First-principles data

Compound; Space group; Method; ΔEf [eV/atom]
MgY2Se4; Fd-3m; DFT (PBE); -1.73
Pb5C3; Pmm2; PET-MAD-S 1.6 (machine-learned potential); 1.25
CoCu3In4; P3m1; PET-OMat-S (machine-learned potential); 0.27
CaMoSe2Cl; I-4m2; PET-OMat-S (machine-learned potential); -0.94